Simulation summary

1. the reaction AlH2(N(CH3)2)* → AlH2* + N(CH3)2* on Al-terminated Al3Ta(110): harmonic transition-state theory on r2SCAN+rVV10//rev-vdW-DF2 (remark: the same calculation in rev-vdW-DF2 missed its lab check on barriers) log10 of the forward rate constant in s⁻¹ at 200 °C 2.2, log10 of the forward rate constant in s⁻¹ at 300 °C 4.2, log10 of the forward rate constant in s⁻¹ at 400 °C 5.6, log10(k_rev/s⁻¹) at 300 °C, per site at unit coverages 9.1, log10 of the reaction probability per incident gas molecule at 300 °C 0.0
2. a single Co adatom at a B step (with a triangular microfacet) of Cu(111): transition-state theory on RPBE with r2SCAN+rVV10's prefactor (remark: the same calculation in r2SCAN+rVV10 missed its lab check on barriers; only a scale, as the barrier is under 3 kT) rate constant k(25 °C) per path for terrace hops 3.8e+11 s⁻¹, rate constant k(100 °C) per path for terrace hops 5.3e+11 s⁻¹, rate constant k(250 °C) per path for terrace hops 7.9e+11 s⁻¹, rate constant k(400 °C) per path for terrace hops 9.8e+11 s⁻¹